We ran a collision-limit estimate on r2SCAN-D4//PBE0-D3(BJ) on the gas-phase reaction GaCl3(SMe2) → GaCl3 + Me2S (remark: not checked against measurements) and found that its log10 of an upper bound on the high-pressure rate constant in s⁻¹ (200 °C) is 5.2, its log10 of an upper bound on the high-pressure rate constant in s⁻¹ (300 °C) is 7.5 and its log10 of an upper bound on the high-pressure rate constant in s⁻¹ (400 °C) is 9.0.
We ran a collision-limit estimate on ωB97M(2)//PBE0-D3(BJ) on the gas-phase reaction RuO → Ru + O (remark: not checked against measurements; spin-orbit coupling is treated only roughly) and found that its log10 of an upper bound on the high-pressure rate constant in s⁻¹ (200 °C) is -36.4, its log10 of an upper bound on the high-pressure rate constant in s⁻¹ (300 °C) is -27.3 and its log10 of an upper bound on the high-pressure rate constant in s⁻¹ (400 °C) is -20.9.
When the gas-phase reaction InH2(hmds) → InH2 + hmds (hmds: bis(trimethylsilyl)amido) is calculated with a collision-limit estimate on PBE0-D3(BJ) (remark: not checked against measurements), the log10 of an upper bound on the high-pressure rate constant in s⁻¹ (200 °C) is -17.1, the log10 of an upper bound on the high-pressure rate constant in s⁻¹ (300 °C) is -10.8 and the log10 of an upper bound on the high-pressure rate constant in s⁻¹ (400 °C) is -6.3.
When the gas-phase reaction GaCl2(OCH2CF3) → GaCl2 + OCH2CF3 is calculated with a collision-limit estimate on ωB97M(2)//PBE0-D3(BJ) (remark: not checked against measurements), the log10 of an upper bound on the high-pressure rate constant in s⁻¹ (200 °C) is -21.8, the log10 of an upper bound on the high-pressure rate constant in s⁻¹ (300 °C) is -14.5 and the log10 of an upper bound on the high-pressure rate constant in s⁻¹ (400 °C) is -9.4.
We ran a collision-limit estimate on ωB97M-V//PBE0-D3(BJ) on the gas-phase reaction TiBr(NMe2)3 → Ti(NMe2)3 + Br (remark: not checked against measurements; unsure, as CCSD(T) disagrees) and found that its log10 of an upper bound on the high-pressure rate constant in s⁻¹ (200 °C) is -26.2, its log10 of an upper bound on the high-pressure rate constant in s⁻¹ (300 °C) is -18.7 and its log10 of an upper bound on the high-pressure rate constant in s⁻¹ (400 °C) is -13.4.
When the gas-phase reaction TeHCl → TeCl + H is calculated with a collision-limit estimate on ωB97M-V//PBE0-D3(BJ) (remark: not checked against measurements; spin-orbit coupling is treated only roughly), the log10 of an upper bound on the high-pressure rate constant in s⁻¹ (200 °C) is -12.1, the log10 of an upper bound on the high-pressure rate constant in s⁻¹ (300 °C) is -7.3 and the log10 of an upper bound on the high-pressure rate constant in s⁻¹ (400 °C) is -3.9.
We ran a collision-limit estimate on ωB97M-V//PBE0-D3(BJ) on the gas-phase reaction GaMe2(SiCl3) → GaMe2 + SiCl3 (remark: not checked against measurements) and found that its log10 of an upper bound on the high-pressure rate constant in s⁻¹ (200 °C) is -15.4, its log10 of an upper bound on the high-pressure rate constant in s⁻¹ (300 °C) is -9.5 and its log10 of an upper bound on the high-pressure rate constant in s⁻¹ (400 °C) is -5.4.
We ran a collision-limit estimate on ωB97M(2)//PBE0-D3(BJ) on the gas-phase reaction TaCl4Br → TaCl3Br + Cl (remark: not checked against measurements) and found that its log10 of an upper bound on the high-pressure rate constant in s⁻¹ (200 °C) is -21.0, its log10 of an upper bound on the high-pressure rate constant in s⁻¹ (300 °C) is -14.3 and its log10 of an upper bound on the high-pressure rate constant in s⁻¹ (400 °C) is -9.6.
When the gas-phase reaction ZnMe(vinyl) → ZnMe + vinyl is calculated with a collision-limit estimate on ωB97M(2)//PBE0-D3(BJ) (remark: not checked against measurements), the log10 of an upper bound on the high-pressure rate constant in s⁻¹ (200 °C) is -20.2, the log10 of an upper bound on the high-pressure rate constant in s⁻¹ (300 °C) is -13.5 and the log10 of an upper bound on the high-pressure rate constant in s⁻¹ (400 °C) is -8.8.
We ran a collision-limit estimate on ωB97M-V//PBE0-D3(BJ) on the gas-phase reaction CoCp(CO)(N2) → CoCp(CO) + N2 (remark: not checked against measurements; unsure, as CCSD(T) disagrees; a ground state's spin is unsure; at the collision or kT/h limit) and found that its log10 of an upper bound on the high-pressure rate constant in s⁻¹ (200 °C) is 13.0, its log10 of an upper bound on the high-pressure rate constant in s⁻¹ (300 °C) is 13.1 and its log10 of an upper bound on the high-pressure rate constant in s⁻¹ (400 °C) is 13.1.
When the gas-phase reaction GeMe(OH)3 → Ge(OH)3 + Me is calculated with a collision-limit estimate on ωB97M(2)//PBE0-D3(BJ) (remark: not checked against measurements), the log10 of an upper bound on the high-pressure rate constant in s⁻¹ (200 °C) is -19.8, the log10 of an upper bound on the high-pressure rate constant in s⁻¹ (300 °C) is -13.1 and the log10 of an upper bound on the high-pressure rate constant in s⁻¹ (400 °C) is -8.4.
We ran a collision-limit estimate on ωB97M-V//PBE0-D3(BJ) on the gas-phase reaction [TaF5]2 → 2 TaF5 (remark: not checked against measurements) and found that its log10 of an upper bound on the high-pressure rate constant in s⁻¹ (200 °C) is 6.5, its log10 of an upper bound on the high-pressure rate constant in s⁻¹ (300 °C) is 8.6 and its log10 of an upper bound on the high-pressure rate constant in s⁻¹ (400 °C) is 10.1.
We ran a collision-limit estimate on ωB97M(2)//PBE0-D3(BJ) on the gas-phase reaction LaCl2(OtBu) → LaCl2 + OtBu (remark: not checked against measurements) and found that its log10 of an upper bound on the high-pressure rate constant in s⁻¹ (200 °C) is -36.6, its log10 of an upper bound on the high-pressure rate constant in s⁻¹ (300 °C) is -26.9 and its log10 of an upper bound on the high-pressure rate constant in s⁻¹ (400 °C) is -20.1.
When the gas-phase reaction HfI(NMe2)3 → Hf(NMe2)3 + I is calculated with a collision-limit estimate on CCSD(T)//PBE0-D3(BJ) (remark: not checked against measurements), the log10 of an upper bound on the high-pressure rate constant in s⁻¹ (200 °C) is -28.2, the log10 of an upper bound on the high-pressure rate constant in s⁻¹ (300 °C) is -20.3 and the log10 of an upper bound on the high-pressure rate constant in s⁻¹ (400 °C) is -14.7.
We ran a collision-limit estimate on PBE0-D3(BJ) on the gas-phase reaction GePh4 → GePh3 + Ph (remark: not checked against measurements) and found that its log10 of an upper bound on the high-pressure rate constant in s⁻¹ (200 °C) is -19.6, its log10 of an upper bound on the high-pressure rate constant in s⁻¹ (300 °C) is -12.6 and its log10 of an upper bound on the high-pressure rate constant in s⁻¹ (400 °C) is -7.7.
When the gas-phase reaction MgCp(NHMe) → MgCp + NHMe is calculated with a collision-limit estimate on PBE0-D3(BJ) (remark: not checked against measurements), the log10 of an upper bound on the high-pressure rate constant in s⁻¹ (200 °C) is -14.1, the log10 of an upper bound on the high-pressure rate constant in s⁻¹ (300 °C) is -8.5 and the log10 of an upper bound on the high-pressure rate constant in s⁻¹ (400 °C) is -4.6.